Calculated properties

In experiments on unstrained CaO (NaCl structure, Fm-3m), the smallest direct gap is 6.88 eV (2 K, at X). Within GW (G0W0@PBE), rock-salt calcia (under uniaxial strain of -0.8% in the [111] direction) is found to have a calculated direct band gap of 6.371 eV. tetragonal ScAlN2 (P-4m2) was studied in GW (G0W0@PBE), where its calculated direct band gap equals 4.205 eV. antifluorite rubidium selenide was studied in GW (G0W0@LDA), where its calculated direct band gap equals 3.412 eV. rhombohedral germanium monotelluride ((0001) plane strained biaxially by +1.5%, remaining dimensions unchanged) was studied in PBEsol, where its calculated direct band gap equals 0.517 eV. Within GW (G0W0@PBE), hexagonal lithium phosphide (P63/mmc) (under biaxial strain of -1% in the (0001) plane) is found to have a calculated direct band gap of 2.949 eV. Measurements on unstrained AlAs (F-43m) find a smallest direct gap of 3.02 eV (298 K, at zone centre). zinc-blende aluminum arsenide (F-43m) (uniaxially strained by +1% along [001], zero transverse strain) was studied in LDA, where its calculated direct band gap equals 1.675 eV. tetragonal B2AsSb (P-4m2) was studied in GW (G0W0@PBE), where its calculated direct band gap equals 1.357 eV. Within rSCAN, rock-salt BaTe (Fm-3m) (+1.5% uniaxial strain along [110], other dimensions held) is found to have a calculated direct band gap of 2.303 eV. Within HSE06@PBE, rhombohedral LiYS2 (R-3m) is found to have a calculated direct band gap of 4.048 eV. wurtzite SiGe (P63mc) (+1.2% biaxial strain in the (0001) plane) was studied in HSE06, where its calculated direct band gap equals 0.905 eV. When Si (phase not stated) is measured, the smallest direct gap is 3.4 eV (4.2 K, at the Γ point). Within WC, lonsdaleite silicon is found to have a calculated direct band gap of 0.975 eV. In experiments on ZnO (F-43m), the band gap is 3.27 eV (zinc blende). ZnO (F-43m) was studied in PBE0@PBE, where its calculated direct band gap equals 3.161 eV. Experimentally, SnO2 (P42/mnm) at ambient pressure has a band gap of 3.62 eV (300 K). rutile stannic oxide (P42/mnm) (at p = 3 GPa) was studied in PBE0@PBE, where its calculated direct band gap equals 3.612 eV. In the lab, ZnSe (P63mc) shows a band gap of 2.8 eV (wurtzite). Within PBE0@PBE, wurtzite zinc(II) selenide is found to have a calculated direct band gap of 3.149 eV. In experiments on LiI (Fm-3m), the band gap is 6.1 eV (rock salt, mostly low-temperature values). LiI (Fm-3m) was studied in GW (G0W0@PBE), where its calculated direct band gap equals 6.099 eV. YNiSb (F-43m) (+3% uniaxial strain along [001]) was studied in PBEsol, where its calculated direct band gap equals 1.146 eV. Within WC, MgZn2Se3 (I-4m2) (on the lattice of MgZn2S3) is found to have a calculated direct band gap of 2.327 eV. tetragonal MgHgS2 (P-4m2) was studied in PBEsol, where its calculated direct band gap equals 1.077 eV. tetragonal InAl2N3 (I-4m2) (under biaxial strain of -3% in the (001) plane) was studied in HSE06@PBE, where its calculated direct band gap equals 2.954 eV. In experiments on unstrained KF (rock-salt, Fm-3m), the band gap is 11.0 eV (approximate). rock-salt potassium fluoride ((001) plane strained biaxially by +2%, remaining dimensions unchanged) was studied in rSCAN, where its calculated direct band gap equals 6.656 eV. Within PBE0@PBE, cubic beryllium carbide (Be2C) (Fm-3m) is found to have a calculated direct band gap of 5.749 eV. layered lithium cobaltate was studied in PBEsol, where its calculated direct band gap equals 1.015 eV. Within LDA, Al2AsSb (P-4m2) (+2.4% uniaxial strain along [001], other dimensions held) is found to have a calculated direct band gap of 0.641 eV. In the lab, unstrained CdBr2 (R-3m) shows a band gap of 4.47 eV. Within r2SCAN+D3(BJ), CdCl2-type cadmium(II) bromide ((0001) plane strained biaxially by +2.4%, remaining dimensions unchanged) is found to have a calculated direct band gap of 3.291 eV.